compound	space group	case	theory	result
V4Mo3W	Fmmm	-	r2SCAN	crystallographic density D_x 9.703 g/cm^3; mean NN distance 2.617 angstrom; a 6.154 angstrom; unit-cell edge length b 8.467 angstrom; cell length c 8.874 angstrom; avg. distance from Mo to its 8 NNs 2.658 angstrom
ZnFeRuTa	F-43m	-	PBEsol	volume per atom 13.5 Å³ per atom
PdCu2V	I4/mmm	-	PBEsol	compression modulus 191 GPa
CdHg3ZnS5	R3m	at 2 GPa	HSE06	theoretical band gap E_g 0.97 eV